DFT results

vdW-DF2 predicts that NiCp2 adsorbed on bare RuAl(110) (adsorbed without dissociation, 1.00/nm²) (remark: partly dissociated, with a bond stretched by over 18%) has a shortest bond length between an Ni atom of the adsorbate and an Ru atom of the surface of 2.49 Å.